First-principles data

Q: What does HSE06 give for a (112)-oriented surface of β-In2S3 (half a plane of InS2 termination above InS2 and S, from the bulk band edges)?
A: The E_vac − E_VBM is 6.95 eV.

Task: estimate the r²SCAN+rVV10 result for a (001)-oriented surface of Sr3Si2As4 in C2/c (Si termination above As, from the bulk band edges).
Answer: E_vac − E_VBM 4.24 eV

Task: estimate the r²SCAN result for a (10-11)-oriented surface of hexagonal Y2O3 in P-3m1 (half a plane of O termination above Y, from the bulk band edges).
Answer: E_vac − E_VBM 6.16 eV

Q: What does HSE06 give for the (110) surface of Rb3Cu2Cl7 in Ccce (ending in Cl (out of RbCl2) over RbCl (out of RbCl2) and Cl, from the bulk band edges)?
A: The E_vac − E_VBM is 7.52 eV.

Task: estimate the HSE06 result for a (10-1)-oriented surface of monoclinic La2Ti2O7 (O termination above O, from the bulk band edges).
Answer: E_vac − E_VBM 6.81 eV

Task: estimate the HSE06 result for the (101) surface of Sr4As2O in I4/mmm (ending in SrO over Sr, from the bulk band edges).
Answer: E_vac − E_VBM 2.51 eV

Q: What does HSE06 give for a (0001)-oriented surface of SrGa2Sb2O7 in R32 (half a plane of O termination above Sb, from the bulk band edges)?
A: The E_vac − E_VBM is 7.10 eV.

Task: estimate the HSE06 result for a (110)-oriented surface of alpha-Gd2NCl3 (half a plane of Cl termination above Cl, pattern: 1 of 2 that end so, from the bulk band edges).
Answer: E_vac − E_VBM 6.94 eV

Q: What does r²SCAN give for a (11-20)-oriented surface of alpha-Li3AlH6 (half a plane of Li termination above 2 H, from the bulk band edges)?
A: The E_vac − E_VBM is 4.80 eV.

Q: What does r²SCAN+rVV10 give for a (101)-oriented surface of C6H6CdN10O2S in P-1 (NS termination above N, from the bulk band edges)?
A: The E_vac − E_VBM is 6.28 eV.

Q: What does r²SCAN give for a (110)-oriented surface of tetragonal spinel LiZnNbO4 (half a plane of Zn termination above Li2O2, from the bulk band edges)?
A: The E_vac − E_VBM is 6.75 eV.

Task: estimate the HSE06 result for a (10-3)-oriented surface of Ca2B2O5 in P21/c (O (out of CaBO4) termination above CaBO, CaBO3 (out of CaBO4) and CaBO4, from the bulk band edges).
Answer: E_vac − E_VBM 6.88 eV